Computed values

Formula	Functional	Remark	Mass density ρ_m [g/cc]	Young's modulus (Y) [GPa]	Average cation coordination	Average bond length [Å]	Formation energy [eV atom⁻¹]
amorphous Ca20Si20O60	r2SCAN+rVV10	a learned potential made the glass	2.817	72.134	5.062	2.085	-3.217